Computed values

We ran HSE06+rVV10 on r2SCAN+rVV10 geometries on an isolated Ni atom on suspended defect-free single-layer h-BN, strained 6% biaxially in tension (remark: not checked against measurements) and found that its barrier to pass through the sheet from where it lands is 2.11 eV.

When the gas-phase ion-pair formation e⁻ + SnCl3(dmae) → SnCl2(dmae)⁺ + Cl⁻ + e⁻ (dmae: 2-dimethylaminoethoxo) is calculated with B2GP-PLYP-D3(BJ)//ωB97X-D3(BJ) (remark: not checked against measurements), the thermochemical threshold energy at 0 K is 6.50 eV.

We ran r2SCAN+rVV10 on P42/nmc-phase HfO2 whose cation sites are 3.12% Ca and whose O sites are 1.56% vacant, the vacancies compensating the dopant (Hf31CaO63 SQS supercell, one configuration, matched to the polar phase's (001) plane at -2% biaxial strain, own lowest-energy orientation) (remark: this method missed its lab check) and found that its energy relative to the polar Pca21 film is 56.5 meV per formula unit.

We ran transition-state theory with Eckart tunneling on PBE0-D3(BJ)//ωB97X-D3(BJ) on the gas-phase reaction Ru(cyclo[CHCHCHCHN])(EtCp) + Si(OH)4 → Ru(OSi(OH)3)(EtCp) + cyclo[CHCHCHCHNH] (second reactant: a molecular model of a silanol, in a model with no Si-H; surface modeled: silica) (remark: not checked against measurements) and found that its log10 of the rate constant in cm³ molecule⁻¹ s⁻¹ (100 °C, high-pressure limit) is -27.7, its log10 of the rate constant in cm³ molecule⁻¹ s⁻¹ (200 °C, high-pressure limit) is -25.0, its log10 of the rate constant in cm³ molecule⁻¹ s⁻¹ (300 °C, high-pressure limit) is -23.4 and its log10 of the rate constant in cm³ molecule⁻¹ s⁻¹ (400 °C, high-pressure limit) is -22.2.

We ran PBE0-D3(BJ)//ωB97X-D3(BJ) on the gas-phase dissociative electron attachment e⁻ + i-C3F7OCH3 → CH3OC(CF3)2 + F⁻ (parent molecule: heptafluoroisopropyl methyl ether) (remark: not checked against measurements) and found that its thermochemical threshold energy at 0 K is 1.31 eV.

When the etch step (*O)3SiCl + HF(g) + H2O(g) → (*O)2SiClF + *OH + H2O(g) (HF breaking the Si-O back bond, with H2O as the proton's relay) on (101) surface of α-cristobalite SiO2 with a single-silanol density of 4.9 nm⁻² (supercell cross-section 1.63 nm²) is calculated with transition-state theory on r2SCAN+rVV10 (remark: this method missed its lab check on barriers; a higher saddle may lie on the way; a lower path may exist), the log10 of the rate constant of crossing the barrier in s⁻¹ (from the adsorbed state, 25 °C) is -14.4, the log10 of the rate constant of crossing the barrier in s⁻¹ (from the adsorbed state, 250 °C) is -3.2 and the log10 of the rate constant of crossing the barrier in s⁻¹ (from the adsorbed state, 600 °C) is 2.8.

When the reaction Hf(NMe2)3* → Hf(NMe2)2* + NMe2* (further dissociation; following Hf(NMe2)4 → Hf(NMe2)3* + NMe2*; the grafted Hf is bonded to three O of the surface) on monoclinic-phase HfO2(-111) with no adsorbates (periodic surface cell, 1.31 nm²) is calculated with r2SCAN+rVV10 (remark: not checked against measurements), the activation barrier is 1.81 eV and the reverse barrier is 0.51 eV.

When hafnium incorporated at one Si lattice site 4.5 Å beneath the IrSi(011) surface (Si-terminated) (unit cell with b < a < c) is calculated with r2SCAN+rVV10 on rescaled rev-vdW-DF2 geometries (remark: the same calculation in rev-vdW-DF2 missed its lab check on pure metals; a whole plane shifted sideways, so it may depend on the slab's size), the substitution energy (Hf taken from solid Hf, Si returned to solid Si) is 0.33 eV.

We ran r2SCAN with half a core hole on an O atom (of a hydroxyl; neighbours In at 2.12 Å (which has 5 O), In at 2.28 Å (6 O), In at 2.30 Å (6 O); H at 0.987 Å; 0.99 Å from the defect) at interstitial H (charge +1; as a hydroxyl; nearest metals In at 2.4 Å, Ga at 2.7 Å, In at 2.7 Å, In at 2.8 Å and In at 2.9 Å) in non-crystalline In-Ga oxide of metal composition In:Ga = 3:1 (broadening = 1 eV, energy calibrated to expt. ZnO peak) (remark: such values missed their lab check; a learned potential made the glass) and found that its onset of the O K-edge absorption (where the cross-section reaches 0.25 Mb) is 533.29 eV, its centroid of the O K-edge absorption (over 528 to 548 eV) is 539.89 eV, its peak energy of the O K-edge absorption (1st of 3 peaks) is 535.0 eV, its peak energy of the O K-edge absorption (2nd of 3 peaks) is 538.9 eV and its peak energy of the O K-edge absorption (3rd of 3 peaks) is 540.4 eV.

When the Co–Mo pair (neutral atoms, isolated) (pair energy minus the sum of the isolated-atom energies, lowest state found) is calculated with scalar-relativistic ωB97M-V (remark: not checked against measurements), the interaction energy (1.2 Å apart) is 35.01 eV, the interaction energy (1.3 Å apart) is 20.09 eV, the interaction energy (1.4 Å apart) is 11.40 eV, the interaction energy (1.5 Å apart) is 6.482 eV, the interaction energy (1.6 Å apart) is 3.721 eV and the interaction energy (1.8 Å apart) is 1.376 eV.

When aqueous [Mn(C6H4N3)(H2O)5]⁺ (octahedral, sextet, ligand bound by 1 ring N; ligand, in any protonation state: benzotriazole) is calculated with ωB97M-V/SMD//B3LYP-D4 with no outer waters (remark: a structure keeps a stray imaginary mode), the intrinsic atomic orbital charge on Mn is 1.46 e, the intrinsic atomic orbital charge on the benzotriazole ligand is -0.74 e, the mean intrinsic atomic orbital charge per water ligand is 0.06 e, the intrinsic atomic orbital charge on the most positive H is 0.436 e and the spin population on Mn is 4.80.

When the reaction Hf(MeCp)2Me(OMe) → C14H19HfO* + H* (by C-H scission; Hf(MeCp)2Me(OMe) = methoxo(methyl)bis(methylcyclopentadienyl)hafnium) at a full inhibitor layer of aniline (bound by aniline → C6H6N* + ½ H2; 1.9 per nm²) on clean Ru(0001) (surface cell area 1.57 nm², p = 10 Pa) is calculated with transition-state theory on rev-vdW-DF2//r2SCAN+rVV10 (remark: not checked against measurements; with estimated vibrations), the Arrhenius activation energy of the reaction from the adsorbed state (250 °C) is 0.40 eV, the log10 of the rate constant of the reaction from the adsorbed state in s⁻¹ (250 °C) is 6.6, the log10 of the reverse rate constant in s⁻¹ (250 °C) is 5.7 and the log10 of the reaction probability per collision (250 °C) is -4.5.

When phosphorus at an interstitial site in 1T-hafnium disulfide [P-3m1] is calculated with r2SCAN+rVV10, the Bader charge of the P atom (defect charge -1) is -0.15 e.

When the gas-phase dissociation BuPO3H2⁺ (rearranged) → CH2CH2P(O)(OH)2 + C2H5⁺ (parent molecule: butylphosphonic acid) is calculated with ωB97M-V//ωB97X-D3(BJ) (remark: not checked against measurements), the dissociation energy at 0 K is 3.20 eV.

We ran DFT-r2SCAN on an oxygen-site vacancy paired with hydrogen at an interstitial site in wurtzite beryllium oxide [P6_3mc] (defect charge of -1) (remark: such values missed their lab check, which had only other elements) and found that its initial-state Be 1s binding-energy shift from the perfect crystal (mean over 2 atoms 1.2 Å from the defect's centre) is -0.55 eV, its initial-state Be 1s binding-energy shift from the perfect crystal (mean over 2 atoms 2.2 Å from the defect's centre, the lower in value of 2 sorts there) is -0.58 eV, its initial-state Be 1s binding-energy shift from the perfect crystal (one atom 2.2 Å from the defect's centre, the higher in value of 2 sorts there) is -0.40 eV, its initial-state Be 1s binding-energy shift from the perfect crystal (one atom 2.4 Å from the defect's centre) is -0.56 eV, its initial-state Be 1s binding-energy shift from the perfect crystal (one atom 3.0 Å from the defect's centre) is -0.73 eV and its initial-state Be 1s binding-energy shift from the perfect crystal (mean over 2 atoms 3.1 Å from the defect's centre) is -0.52 eV.

When the reactant complex of the gas-phase abstraction Pt(MeCp)(CH3)3 + CH3 → Pt(cyclo[C(CH2)CHCHCHCH])(CH3)3 + CH4 (doublet state) is calculated with r2SCAN-D4//ωB97X-D3(BJ) (remark: not checked against measurements), the enthalpy at 298 K relative to the separated reactants is -2.5 kJ/mol.